Computed values

1. Ba2TiOF6 (Cc): DFT (r2SCAN) maximum phonon frequency 916 cm-1, highest LO phonon frequency at Γ 912 cm-1, centroid of the phonon DOS 252 cm-1, Debye temperature θ_D from the average phonon frequency 484 K, largest phonon DOS gap 55 cm-1, zero-point energy correction 46.9 meV per atom